Relaxed structures from a DFT study of W on C's site at the 30° Shockley partial in C (Fd-3m)

They can include metastable forms and reference structures, such as a clean host or a free molecule. Learned potentials proposed many of the starting structures, and made any amorphous part.

The defect in the perfect supercell (C575W, charge -2), relaxed in r2SCAN:
576
Lattice="13.0796 -12.3316 0 13.0796 12.3316 0 0 0 10.0687" pbc="T T T"
C 13.081 -10.787 0.001
C 14.531 -10.277 0.001
C 10.174 -8.728 0.001
C 14.529 -8.737 0.001
C 11.626 -8.217 0.001
C 15.977 -8.228 0.001
C 7.266 -6.676 0
C 11.624 -6.678 0.001
C 15.974 -6.686 0.004
C 8.719 -6.163 0
C 13.075 -6.165 0.001
C 17.417 -6.178 0.006
C 8.719 -4.623 0
C 13.072 -4.624 0.001
C 17.384 -4.624 0.03
C 5.814 -4.109 0
C 10.17 -4.11 0
C 14.52 -4.111 0.002
C 18.816 -4.126 0.016
C 5.814 -2.569 0
C 10.172 -2.57 0
C 14.527 -2.569 0.001
C 23.254 -2.563 0.007
C 2.908 -2.055 0
C 7.266 -2.056 0
C 11.624 -2.057 0
C 15.98 -2.054 0.001
C 20.335 -1.976 0.017
C 2.907 -0.515 0
C 7.267 -0.516 0
C 11.626 -0.518 0
C 15.983 -0.512 0.001
C 20.326 -0.46 0.031
C 24.712 -0.506 0.001
C 0.003 0.003 0.002
C 4.359 -0.003 0.001
C 8.72 -0.003 0
C 13.079 -0.002 0
C 17.436 0.005 0.001
C 21.803 0.026 0.007
C 4.357 1.536 0
C 8.721 1.537 0
C 13.081 1.538 0
C 17.437 1.547 0.001
C 21.801 1.557 0.004
C 5.811 2.049 0.001
C 10.177 2.047 0
C 14.534 2.055 0
C 18.889 2.068 0.002
C 23.256 2.067 0.001
C 5.808 3.586 0.001
C 10.178 3.584 0.003
C 14.535 3.596 0
C 18.89 3.605 0.001
C 7.264 4.104 0.002
C 11.631 4.104 0.001
C 15.987 4.112 0
C 20.345 4.117 0.001
C 7.261 5.648 0.007
C 11.633 5.647 0.002
C 15.989 5.654 0
C 13.086 6.164 0.001
C 17.441 6.169 0
C 13.092 7.707 0.003
C 17.443 7.709 0
C 14.541 8.22 0.001
C 14.536 9.763 0
C 11.63 10.28 0.003
C 8.753 6.116 0.053
C 10.231 8.206 0.054
C 8.871 7.6 0.251
C 12.353 -10.274 1.26
C 12.351 -8.733 1.26
C 16.709 -8.739 1.259
C 9.445 -8.215 1.26
C 13.802 -8.222 1.26
C 9.445 -6.676 1.259
C 13.799 -6.681 1.261
C 18.16 -6.684 1.259
C 6.54 -6.162 1.259
C 10.897 -6.164 1.259
C 15.248 -6.169 1.262
C 6.541 -4.622 1.258
C 10.895 -4.624 1.259
C 15.237 -4.625 1.268
C 19.616 -4.634 1.257
C 7.993 -4.109 1.258
C 12.346 -4.111 1.259
C 16.677 -4.114 1.271
C 21.095 -4.126 1.321
C 3.636 -2.568 1.259
C 7.993 -2.569 1.258
C 12.35 -2.571 1.259
C 16.702 -2.567 1.262
C 21.08 -2.562 1.258
C 5.088 -2.055 1.259
C 9.445 -2.057 1.258
C 13.802 -2.056 1.259
C 18.16 -2.051 1.258
C 22.528 -2.052 1.258
C 0.73 -0.512 1.26
C 5.087 -0.516 1.259
C 9.447 -0.517 1.258
C 13.805 -0.515 1.259
C 18.161 -0.505 1.262
C 22.527 -0.506 1.26
C 2.181 0 1.26
C 6.54 -0.003 1.259
C 10.901 -0.005 1.258
C 15.258 0 1.259
C 19.61 0.035 1.272
C 23.981 0.005 1.26
C 2.18 1.54 1.259
C 6.539 1.536 1.259
C 10.902 1.533 1.259
C 15.259 1.542 1.259
C 23.98 1.546 1.26
C 19.611 1.563 1.269
C 7.994 2.048 1.26
C 3.632 2.053 1.259
C 12.355 2.05 1.259
C 16.712 2.059 1.259
C 21.071 2.068 1.262
C 7.995 3.585 1.262
C 12.357 3.591 1.259
C 16.713 3.6 1.259
C 21.071 3.605 1.261
C 5.083 4.106 1.259
C 9.46 4.079 1.277
C 13.81 4.108 1.259
C 18.165 4.117 1.259
C 9.466 5.596 1.284
C 13.813 5.65 1.259
C 18.167 5.656 1.259
C 6.538 6.162 1.258
C 10.92 6.152 1.27
C 15.265 6.166 1.259
C 10.959 7.707 1.285
C 15.268 7.708 1.259
C 12.386 8.218 1.277
C 16.718 8.222 1.259
C 12.364 9.764 1.262
C 13.812 10.278 1.261
C 13.08 -10.789 2.518
C 14.532 -10.277 2.518
C 10.171 -8.732 2.518
C 14.531 -8.736 2.518
C 11.624 -8.22 2.518
C 15.983 -8.223 2.518
C 7.266 -6.675 2.518
C 11.622 -6.679 2.518
C 15.98 -6.681 2.518
C 8.718 -6.163 2.517
C 13.072 -6.167 2.518
C 17.434 -6.168 2.518
C 8.718 -4.623 2.517
C 13.069 -4.625 2.52
C 17.428 -4.625 2.519
C 5.816 -4.109 2.517
C 10.169 -4.111 2.517
C 14.517 -4.112 2.521
C 18.888 -4.114 2.516
C 5.815 -2.569 2.517
C 10.171 -2.571 2.517
C 14.526 -2.57 2.519
C 18.891 -2.568 2.515
C 23.258 -2.567 2.519
C 2.911 -2.054 2.518
C 7.267 -2.056 2.517
C 11.624 -2.058 2.517
C 15.98 -2.054 2.518
C 20.347 -2.049 2.516
C 2.909 -0.514 2.518
C 7.267 -0.517 2.517
C 11.626 -0.52 2.517
C 15.982 -0.512 2.518
C 20.342 -0.503 2.52
C 24.709 -0.511 2.518
C 0.002 0.001 2.518
C 4.361 -0.001 2.518
C 8.72 -0.005 2.518
C 13.079 -0.003 2.517
C 17.435 0.005 2.518
C 21.799 0.007 2.518
C 4.36 1.539 2.518
C 8.722 1.533 2.518
C 13.081 1.537 2.517
C 17.436 1.548 2.519
C 21.798 1.548 2.518
C 10.179 2.039 2.522
C 5.813 2.052 2.518
C 14.534 2.054 2.517
C 18.888 2.071 2.521
C 23.252 2.059 2.518
C 5.812 3.592 2.517
C 10.182 3.571 2.524
C 14.536 3.595 2.517
C 18.89 3.607 2.52
C 7.267 4.104 2.518
C 11.635 4.099 2.521
C 15.988 4.113 2.517
C 20.344 4.118 2.518
C 7.267 5.646 2.518
C 11.639 5.643 2.522
C 15.991 5.653 2.517
C 8.726 6.15 2.528
C 13.093 6.162 2.521
C 17.442 6.17 2.517
C 13.106 7.707 2.525
C 17.445 7.71 2.517
C 10.19 8.22 2.529
C 14.55 8.221 2.522
C 14.541 9.764 2.519
C 11.632 10.278 2.518
C 8.72 7.707 2.558
C 12.352 -10.275 3.776
C 12.351 -8.734 3.776
C 16.711 -8.736 3.776
C 9.444 -8.218 3.776
C 13.803 -8.222 3.776
C 9.444 -6.677 3.776
C 13.801 -6.681 3.776
C 18.162 -6.681 3.775
C 6.54 -6.161 3.776
C 10.895 -6.165 3.776
C 15.253 -6.167 3.776
C 6.541 -4.622 3.776
C 10.893 -4.624 3.776
C 15.249 -4.625 3.776
C 19.616 -4.626 3.775
C 7.992 -4.109 3.776
C 12.343 -4.112 3.776
C 16.704 -4.112 3.775
C 21.08 -4.116 3.775
C 3.639 -2.568 3.776
C 7.993 -2.57 3.776
C 12.348 -2.571 3.776
C 16.708 -2.569 3.775
C 21.072 -2.565 3.776
C 5.089 -2.055 3.776
C 9.445 -2.058 3.776
C 13.8 -2.056 3.776
C 18.165 -2.055 3.775
C 22.528 -2.053 3.776
C 0.73 -0.513 3.776
C 5.088 -0.515 3.776
C 9.447 -0.52 3.776
C 13.804 -0.515 3.776
C 18.163 -0.51 3.775
C 22.525 -0.51 3.776
C 2.182 0 3.776
C 6.54 -0.003 3.776
C 10.902 -0.009 3.776
C 15.257 0.001 3.775
C 19.617 0.009 3.776
C 23.98 0.002 3.776
C 2.18 1.541 3.776
C 6.54 1.537 3.776
C 10.905 1.526 3.776
C 15.258 1.542 3.776
C 23.979 1.544 3.776
C 19.616 1.552 3.776
C 7.995 2.048 3.776
C 12.357 2.047 3.776
C 3.633 2.054 3.776
C 16.711 2.06 3.776
C 21.071 2.062 3.776
C 7.995 3.588 3.776
C 12.36 3.587 3.776
C 16.713 3.601 3.776
C 21.071 3.603 3.776
C 5.085 4.108 3.776
C 9.453 4.093 3.776
C 13.813 4.107 3.776
C 18.164 4.121 3.776
C 9.452 5.637 3.776
C 13.817 5.649 3.776
C 18.166 5.658 3.776
C 6.538 6.162 3.775
C 10.909 6.159 3.776
C 15.268 6.166 3.776
C 10.915 7.707 3.776
C 15.276 7.709 3.776
C 12.371 8.22 3.776
C 16.722 8.223 3.776
C 12.361 9.764 3.776
C 13.812 10.277 3.776
C 13.08 -10.789 5.034
C 14.532 -10.277 5.034
C 10.171 -8.732 5.034
C 14.53 -8.736 5.034
C 11.624 -8.22 5.034
C 15.983 -8.223 5.034
C 7.266 -6.675 5.034
C 11.622 -6.679 5.034
C 15.98 -6.681 5.033
C 8.718 -6.163 5.034
C 13.072 -6.167 5.033
C 17.433 -6.168 5.033
C 8.718 -4.623 5.035
C 13.069 -4.625 5.031
C 17.427 -4.625 5.031
C 5.816 -4.109 5.035
C 10.169 -4.111 5.035
C 14.516 -4.112 5.03
C 18.887 -4.114 5.034
C 5.815 -2.569 5.035
C 10.171 -2.571 5.035
C 14.526 -2.569 5.032
C 18.891 -2.568 5.036
C 23.257 -2.567 5.033
C 2.911 -2.054 5.034
C 7.267 -2.056 5.035
C 11.624 -2.058 5.035
C 15.98 -2.054 5.032
C 20.347 -2.049 5.035
C 2.909 -0.514 5.034
C 7.267 -0.517 5.034
C 11.626 -0.52 5.035
C 15.982 -0.512 5.032
C 20.342 -0.503 5.031
C 24.708 -0.511 5.034
C 0.002 0.001 5.034
C 4.361 -0.001 5.034
C 8.72 -0.005 5.034
C 13.079 -0.003 5.034
C 17.435 0.005 5.032
C 21.799 0.006 5.033
C 4.36 1.539 5.034
C 8.722 1.533 5.033
C 13.081 1.537 5.034
C 17.437 1.548 5.032
C 21.798 1.548 5.033
C 10.18 2.039 5.029
C 5.813 2.052 5.034
C 14.534 2.054 5.035
C 18.888 2.071 5.03
C 23.252 2.059 5.034
C 5.812 3.592 5.034
C 10.182 3.572 5.027
C 14.536 3.595 5.035
C 18.89 3.607 5.032
C 7.267 4.104 5.033
C 11.634 4.099 5.031
C 15.988 4.113 5.035
C 20.344 4.118 5.033
C 7.267 5.646 5.032
C 11.639 5.643 5.03
C 15.991 5.654 5.035
C 8.726 6.15 5.023
C 13.093 6.162 5.031
C 17.442 6.17 5.035
C 8.719 7.707 4.993
C 13.105 7.707 5.027
C 17.445 7.71 5.035
C 10.189 8.221 5.023
C 14.55 8.221 5.03
C 14.541 9.764 5.033
C 11.632 10.278 5.033
C 21.094 -4.127 6.229
C 12.353 -10.274 6.292
C 12.351 -8.733 6.292
C 16.709 -8.739 6.292
C 9.445 -8.215 6.292
C 13.802 -8.222 6.292
C 9.445 -6.676 6.292
C 13.799 -6.681 6.291
C 18.159 -6.684 6.292
C 6.54 -6.162 6.293
C 10.897 -6.164 6.293
C 15.247 -6.168 6.289
C 6.541 -4.622 6.293
C 10.895 -4.624 6.293
C 15.237 -4.625 6.282
C 19.615 -4.634 6.293
C 7.992 -4.109 6.293
C 12.346 -4.111 6.292
C 16.677 -4.114 6.279
C 3.636 -2.569 6.293
C 7.993 -2.57 6.293
C 12.35 -2.571 6.293
C 16.702 -2.568 6.288
C 21.079 -2.563 6.293
C 5.088 -2.055 6.293
C 9.445 -2.057 6.293
C 13.802 -2.056 6.292
C 18.16 -2.051 6.293
C 22.528 -2.052 6.293
C 0.73 -0.512 6.292
C 5.087 -0.516 6.293
C 9.447 -0.517 6.293
C 13.805 -0.515 6.292
C 18.16 -0.505 6.288
C 22.527 -0.506 6.292
C 2.181 0 6.292
C 6.54 -0.003 6.293
C 10.901 -0.005 6.293
C 15.258 0 6.292
C 19.61 0.035 6.279
C 23.981 0.005 6.292
C 2.18 1.54 6.292
C 6.54 1.536 6.292
C 10.902 1.533 6.292
C 15.259 1.542 6.293
C 23.98 1.546 6.292
C 19.611 1.563 6.283
C 7.993 2.048 6.291
C 3.632 2.053 6.292
C 12.355 2.05 6.293
C 16.712 2.059 6.292
C 21.071 2.068 6.289
C 7.995 3.585 6.289
C 12.357 3.591 6.292
C 16.713 3.6 6.293
C 21.071 3.605 6.291
C 5.083 4.106 6.292
C 9.46 4.08 6.275
C 13.81 4.108 6.293
C 18.165 4.117 6.292
C 9.465 5.596 6.267
C 13.813 5.65 6.292
C 18.167 5.657 6.293
C 6.537 6.162 6.293
C 10.919 6.152 6.282
C 15.265 6.166 6.293
C 10.958 7.707 6.267
C 15.268 7.708 6.292
C 12.386 8.218 6.275
C 16.718 8.222 6.293
C 12.363 9.764 6.29
C 13.812 10.278 6.291
C 8.869 7.6 7.299
C 15.973 -6.686 7.548
C 17.417 -6.179 7.544
C 17.383 -4.624 7.52
C 14.52 -4.111 7.549
C 18.814 -4.126 7.534
C 23.253 -2.563 7.545
C 20.334 -1.977 7.535
C 20.326 -0.461 7.52
C 21.803 0.026 7.545
C 21.801 1.557 7.548
C 18.889 2.068 7.549
C 10.178 3.585 7.549
C 7.264 4.104 7.549
C 7.261 5.648 7.544
C 11.633 5.647 7.549
C 8.753 6.116 7.498
C 13.092 7.707 7.549
C 10.23 8.206 7.499
C 11.63 10.28 7.549
C 13.081 -10.787 7.551
C 14.531 -10.278 7.551
C 10.174 -8.728 7.55
C 14.529 -8.737 7.55
C 11.626 -8.217 7.551
C 15.977 -8.228 7.55
C 7.266 -6.676 7.551
C 11.624 -6.678 7.551
C 8.719 -6.163 7.552
C 13.075 -6.165 7.551
C 8.719 -4.623 7.552
C 13.072 -4.624 7.55
C 5.814 -4.109 7.552
C 10.17 -4.11 7.552
C 5.814 -2.569 7.552
C 10.172 -2.57 7.552
C 14.527 -2.569 7.55
C 18.884 -2.563 7.557
C 2.908 -2.056 7.551
C 7.266 -2.056 7.552
C 11.624 -2.057 7.551
C 15.98 -2.054 7.55
C 2.907 -0.516 7.551
C 7.267 -0.516 7.552
C 11.626 -0.518 7.551
C 15.983 -0.512 7.55
C 24.712 -0.506 7.551
C 0.003 0.003 7.55
C 4.359 -0.003 7.551
C 8.72 -0.003 7.551
C 13.079 -0.002 7.551
C 17.436 0.005 7.55
C 4.357 1.536 7.551
C 8.721 1.537 7.551
C 13.081 1.538 7.551
C 17.437 1.547 7.55
C 5.811 2.049 7.55
C 10.177 2.047 7.551
C 14.533 2.054 7.551
C 23.256 2.067 7.55
C 5.808 3.586 7.551
C 14.535 3.596 7.551
C 18.89 3.605 7.551
C 11.631 4.105 7.551
C 15.987 4.112 7.551
C 20.345 4.117 7.551
C 15.989 5.653 7.552
C 13.086 6.164 7.551
C 17.441 6.169 7.552
C 17.442 7.709 7.552
C 14.54 8.22 7.551
C 14.536 9.762 7.551
C 12.358 -10.264 8.81
C 16.699 -8.754 8.81
C 12.355 -8.729 8.81
C 9.446 -8.216 8.81
C 13.804 -8.219 8.81
C 9.445 -6.677 8.81
C 13.802 -6.679 8.81
C 18.129 -6.733 8.81
C 6.54 -6.162 8.81
C 10.897 -6.164 8.81
C 15.251 -6.168 8.81
C 19.553 -6.214 8.81
C 19.325 -4.729 8.809
C 6.54 -4.622 8.81
C 10.896 -4.624 8.81
C 15.244 -4.624 8.81
C 7.993 -4.109 8.81
C 12.347 -4.111 8.81
C 16.686 -4.11 8.809
W 21.077 -4.113 8.81
C 3.635 -2.569 8.81
C 7.993 -2.569 8.81
C 12.35 -2.57 8.81
C 16.705 -2.568 8.81
C 21.072 -2.255 8.81
C 5.087 -2.055 8.81
C 9.445 -2.056 8.81
C 13.803 -2.056 8.81
C 18.162 -2.053 8.81
C 22.549 -1.977 8.81
C 0.727 -0.515 8.81
C 5.087 -0.515 8.81
C 9.447 -0.516 8.81
C 13.805 -0.515 8.81
C 18.162 -0.507 8.81
C 22.563 -0.461 8.81
C 2.178 -0.003 8.81
C 6.54 -0.002 8.81
C 10.9 -0.004 8.81
C 15.258 0 8.81
C 19.61 0.026 8.81
C 23.996 0.033 8.81
C 2.176 1.535 8.81
C 6.539 1.538 8.81
C 10.902 1.535 8.81
C 15.259 1.542 8.81
C 19.614 1.557 8.81
C 23.991 1.561 8.81
C 3.624 2.044 8.81
C 7.993 2.053 8.81
C 12.355 2.051 8.81
C 16.712 2.059 8.81
C 21.072 2.065 8.81
C 7.993 3.594 8.81
C 12.356 3.592 8.81
C 16.713 3.6 8.81
C 21.072 3.603 8.81
C 5.061 4.082 8.81
C 9.451 4.103 8.81
C 13.809 4.109 8.81
C 18.165 4.117 8.81
C 9.458 5.647 8.81
C 13.811 5.651 8.81
C 18.166 5.656 8.81
C 10.904 6.162 8.81
C 15.263 6.166 8.81
C 10.907 7.698 8.81
C 15.266 7.708 8.81
C 12.36 8.218 8.81
C 16.716 8.222 8.81
C 12.354 9.762 8.81
C 13.806 10.275 8.81
C 18.885 -2.563 10.063
